Task: estimate the r2SCAN result for trigonal PbSi3O8 (space group No. 154).
Answer: energy of formation -2.4 eV per atom

Q: What does r2SCAN give for orthorhombic ErFe6Ga6 (space group No. 71)?
A: The energy of formation is -0.3 eV per atom.

Q: What does PBEsol give for SrCo2In9 (space group P6/mmm)?
A: The energy of formation is -0.2 eV per atom.

Task: estimate the r2SCAN result for rhombohedral bismuth magnesium titanate (Bi2MgTiO6) (space group No. 146).
Answer: energy of formation -2.3 eV per atom

Task: estimate the r2SCAN result for rhombohedral Li4CaZn2 (space group No. 166).
Answer: energy of formation -0.1 eV per atom

Q: What does r2SCAN give for monoclinic Sr3Be2O5 (space group No. 14)?
A: The energy of formation is -3.0 eV per atom.

Q: What does r2SCAN give for Pr3Pd2Ge3 (space group Cmcm)?
A: The energy of formation is -1.0 eV per atom.

Q: What does r2SCAN give for orthorhombic Th2Hg3Sn3 (space group No. 47)?
A: The energy of formation is -0.4 eV per atom.